{"compound": "C49 TiSi2", "space_group": "Cmcm", "system": "(100) surface, 3.5 Å film", "experiment": "bulk TiSi2 (C49, Cmcm): band gap = 0 eV (metallic, no gap)", "method": "DFT (LDA)", "calculated band gap [eV]": 0.00}